Simulation summary

crystal, space group, system, method, remark, result
CdKSnTe4Tl, "I222, No. 23", -, GGA-PBEsol, -, theoretical VBM–CBM gap 0.9 eV
Ba2O6PbZr, "C2/m, No. 12", -, SevenNet-0 (machine-learned potential), -, E_f -2.5 eV per atom
Al4AsGaN4, "I-4m2, No. 119", uniaxially strained by -1.5% along [001], MVS, -, 193 nm refractive index 3.174; extinction coefficient at 193 nm 1.492
Hf2Ir5Mn, "Amm2, No. 38", -, r²SCAN, -, mean density of states in a window of roughly ±0.2 eV centred on EF 0.611 states/eV per atom; DOS spin polarization near EF 9.45 %; highest spin moment of any atom 3.680 Bohr magnetons
Co3Ti, "I4/mmm, No. 139", -, r²SCAN, doubtful, bulk modulus 181 GPa
Fe5Ge, "P-3m1, No. 164", -, r²SCAN, -, net magnetization 2.0 Bohr magnetons per atom
Fe5PdPt4, "Pmmm, No. 47", at p = 8 GPa, r²SCAN, -, net magnetization 1.8 Bohr magnetons per atom
ordered Cd0.25Hg0.75S, "R3m, No. 160", -, Stillinger-Weber (force field), -, bulk modulus 67 GPa
TiMnO4, P21/c, -1% biaxial strain in the (001) plane, GGA-PBEsol, -, electron effective mass 0.61 mₑ
NbF5, P4/n, -, DFT-LDA, -, theoretical VBM–CBM gap 4.9 eV
ordered Sc0.6In0.2Al0.2N, "R3m, No. 160", (10-10)-plane biaxial strain: +0.75%, GGA-PBEsol, doubtful, electron effective mass 0.45 mₑ
ZrMnRh2, P4/mmm, -, DFT-LDA, doubtful: it includes the strain energy of another functional's geometry, E_f -0.4 eV per atom
CHfN2Nb3, "Imm2, No. 44", -, PET-OMAD-S (machine-learned potential), -, lowest optical-branch frequency at the BZ center (negative for an imaginary mode) 150.3 cm-1
AuClI2K4, "Imma, No. 74", -, WC, doubtful: it includes the strain energy of another functional's geometry, E_f -1.4 eV per atom
Zr3TiAs4, P3m1, -, PET-OMAD-S (machine-learned potential), without LO-TO splitting, highest Γ-point phonon frequency 286 cm-1
AuNb8, "I4/mmm, No. 139", -, HISS, -, theoretical VBM–CBM gap 0.0 eV